RPBE predicts that TiN(111) with 1 ML NH on the next N sites and adsorbed CH₂ (coverage 1.08 per nm², intact) (remark: an idealized termination; at best metastable, as a reacted form is lower in r2SCAN+rVV10) has a shortest bond from adsorbate C to surface Ti of 2.16 Å. r2SCAN+rVV10 gives RuCp2 adsorbed on bare anatase TiO2(101) (coverage 0.86 per nm², intact) a shortest bond from adsorbate C to surface Ti of 2.86 Å, a largest change in C-C bond length on adsorption of 0.012 Å and a largest change in Ru-C bond length on adsorption of -0.011 Å. r2SCAN+rVV10 predicts that AlMe3 adsorbed on bare tetragonal SrTiO3(001), TiO2-ended (coverage 0.83 per nm², intact) (remark: the real surface's reconstruction is left out; at best metastable, as a reacted form is lower in r2SCAN+rVV10) has a shortest bond from adsorbate C to surface Ti of 2.39 Å, a shortest bond from adsorbate Al to surface O of 1.80 Å and a largest change in Al-C bond length on adsorption of 0.134 Å. r2SCAN+rVV10 gives HfCp(NMe2)3 adsorbed on bare Ti(0001) (coverage 0.84 per nm², intact) (remark: the slab's magnetism is unchecked; the slab's magnetism is probably much exaggerated; at best metastable, as a reacted form is lower in r2SCAN+rVV10) a shortest bond from adsorbate C to surface Ti of 2.08 Å, a largest change in Hf-C bond length on adsorption of 0.158 Å, a largest change in C-C bond length on adsorption of 0.137 Å and a largest change in C-H bond length on adsorption of 0.024 Å. r2SCAN+rVV10 predicts that Al(NMe2)3 adsorbed on bare C54-TiSi2(001) (coverage 0.64 per nm², intact) (remark: the thin slab distorts; the surface is metastable, as it has a lower form) has a shortest bond from adsorbate C to surface Ti of 2.69 Å, a shortest bond from adsorbate Al to surface Si of 2.41 Å, a shortest bond from adsorbate N to surface Ti of 2.26 Å, a shortest bond from adsorbate H to surface Ti of 2.19 Å, a largest change in Al-N bond length on adsorption of 0.175 Å and a largest change in C-N bond length on adsorption of 0.035 Å. rev-vdW-DF2 gives CNH₂ on the mixed silicon/titanium-terminated Ti₅Si₃ (0001) surface (remark: the program warned about an electronic state) a shortest bond from adsorbate C to surface Ti of 1.98 Å, a shortest bond from adsorbate N to surface Ti of 2.19 Å, a C-N bond length within the adsorbate of 1.42 Å and a N-H bond length within the adsorbate of 1.02 Å. rev-vdW-DF2 gives Ti(CH3)2Cp2 adsorbed on Si-terminated TiSi(210) (axes b < c < a) a shortest bond from adsorbate C to surface Ti of 2.64 Å, a longest Ti-C bond length within the adsorbate of 2.42 Å and a longest C-C bond length within the adsorbate of 1.43 Å. rev-vdW-DF2 gives CHCHCHC adsorbed on Al-terminated γ-TiAl(110) a shortest bond from adsorbate C to surface Ti of 2.05 Å, a shortest bond from adsorbate C to surface Al of 2.09 Å, a shortest bond from adsorbate H to surface Ti of 2.13 Å, a longest C-C bond length within the adsorbate of 1.46 Å and a longest C-H bond length within the adsorbate of 1.13 Å.